First-principles data

BiSSbTe₂, 2D sheet; LAK (remark: doubtful); ionization energy 6.18 eV
HfS₆SnZr, 2D sheet, biaxially strained in plane by -1.2%; GGA-PBE; ionization energy 6.53 eV